| compound | space group | case | functional | theoretical bandgap [eV] |
|---|---|---|---|---|
| cubic perovskite potassium trifluoromagnesate | - | - | PBE0@PBE | 10.33 |
| Y4AgAl3 | Pmmm, no. 47 | - | DFT-LDA | 0.00 |
| MgZnCdSe2Te | P1 | - | HSE06 hybrid DFT | 2.17 |
| Hf2CrN3 | Immm | - | GGA-PBEsol | 0.00 |
| Na4SrP2 | R-3m, no. 166 | - | r2SCAN meta-GGA | 1.39 |
| Sn3S2Se4 | Cm, no. 8 | - | DD-r2SCANH | 1.64 |
| B5N2P2As | I-4m2, no. 119 | -2% uniaxial strain along [001] | r2SCAN50 | 3.41 |
| Ba2Cu3AgO4 | C2/m | -1% uniaxial strain along [010] | DD-RSH-CAM+SOC | 3.71 |